Simulation summary

non-crystalline SiO2 with 4.1 surface OH groups per square nanometer, reaction [C2H3O2]* + HfCpCl3 → Cl* + [C2H3O2]Hf(C5H5)Cl2 (HfCpCl3 = trichloro(cyclopentadienyl)hafnium) at a full inhibitor layer of acetic acid (bound by AcOH + OH* → C2H3O2* + H2O; 3.4 per nm²), 1.45 nm² supercell, gas pressure 10 Pa by transition-state theory on r2SCAN+rVV10 (remark: not checked against measurements; one patch of a glass that a learned potential made; the slab has a lower form; with estimated vibrations) -> Arrhenius activation energy of desorption of the gaseous product (250 °C) 0.98 eV, log10 of the prefactor of desorption of the gaseous product in s⁻¹ (250 °C) 19.8, log10 of the rate constant of desorption of the gaseous product in s⁻¹ (250 °C) 10.4
fcc lanthanum [Fm-3m], after r2SCAN structural relaxation by PBEsol + Boltzmann transport with a constant mean free path (remark: the same calculation in r2SCAN missed its lab check; the structure isn't fully relaxed; the lattice has imaginary phonons at 295 K in one or more functionals) -> ordinary weak-field Hall coefficient at 295 K (negative if electron-like) -0.194 ×10⁻¹⁰ m³/C